{"compound": "half-Heusler BiNiY", "space_group": "F-43m, cubic", "system": "-1% biaxial strain in the (001) plane", "method": "DFT (PBEsol)", "remark": "without LO-TO splitting", "highest Γ-point phonon frequency [1/cm]": 192}
{"compound": "AlAgMg2Te4", "space_group": "I-42m, tetragonal", "system": "-1.5% biaxial strain in the (100) plane", "method": "DFT (r2SCAN)", "electron band mass [mₑ]": 0.18}